| formula | space group | case | functional | remark | surface formation energy [J m-2] |
|---|---|---|---|---|---|
| mercury sulfide (100) | #59 | 4.2 Å thick layer | DFT (PBEsol) | - | 0.2 |
| Cd1 Hg1 Mg1 Te3 (010) | #8 | 4.6 Å thick layer | SCAN+rVV10 | doubtful: it includes the strain energy of another functional's geometry | 0.3 |
| CaSb | P63/mmc | (10-10) surface, 12.3 Å film | hybrid DFT (HSE06) | doubtful: the cells may differ in a second way, such as a distortion that only some of them made, so their differences needn't come from the stated change | 0.5 |
| Ag4In | R-3m | (10-11) surface, 5.1 Å film | PET-OMat-S (machine-learned potential) | - | 0.6 |